m-HfO2, Al–Ba complex (Al_Hf–Ba_Hf) by HSE06 -> metastable transition level above valence band (-2/-3) 2.29 eV, metastable transition level below conduction band (-2/-3) 3.40 eV
monoclinic ZrO2 [P21/c], C on O's site next to Mg on Zr's site by HSE06 (remark: the host may rearrange around C_O–Mg_Zr(+6); C_O–Mg_Zr(+6) may not be converged) -> metastable transition level above valence band (+6/+5) 1.16 eV, metastable transition level below conduction band (+6/+5) 4.05 eV
α-quartz SiO2 [#154], F–F complex (F_O–F_O) by HSE06 -> metastable transition level above valence band (+2/+1) 4.83 eV, metastable transition level below conduction band (+2/+1) 2.95 eV, metastable transition level above valence band (+1/0) 1.92 eV, metastable transition level below conduction band (+1/0) 5.87 eV, metastable transition level above valence band (0/-1) 7.70 eV, metastable transition level below conduction band (0/-1) 0.08 eV
HfZrO4 [Pc], La on Zr's site next to W on Hf's site, an ordered alloy by r²SCAN (remark: La_Zr–W_Hf(-7) may not be converged; some electrons of La_Zr–W_Hf(-7) may be the host's own; the host may rearrange around La_Zr–W_Hf(-7)) -> metastable transition level above valence band (-6/-7) 4.73 eV